crystal	symmetry	case	theory	remark	result
4H-silicon carbide	P6$_{3}$mc	Co-on-Si substitution ($\mathrm{Co_{Si}}$), at a hexagonal (h) Si lattice site, total spin moment 0 μB in the +1 charge state and 1 μB in the 0 charge state	r2SCAN + one-dimensional multiphonon theory with HSE06 coupling	from an extrapolated curve; other routes probably dominate; such values missed their lab check badly, and real capture can be far faster	direct MPE electron capture cross section at room temperature (initial charge +1) 1.5e-22 cm²
the gas-phase reaction HfCpCl3 + HOSiH2OSiH2OH → Hf(OSiH2OSiH2OH)CpCl2 + HCl	-	path: proton relay through the neighboring OH; second reactant: a molecular model of a pair of neighbouring silanols; surface modeled: silica	transition-state theory with Eckart tunneling on r2SCAN-D4//ωB97X-D3(BJ)	not checked against measurements; the direct proton transfer may be lower	log10 k$_{HPL}$ at 100 °C (k in cm³/molecule/s) -16.7; log10 k$_{HPL}$ at 200 °C (k in cm³/molecule/s) -16.9; log10 k$_{HPL}$ at 300 °C (k in cm³/molecule/s) -17.1; log10 k$_{HPL}$ at 400 °C (k in cm³/molecule/s) -17.1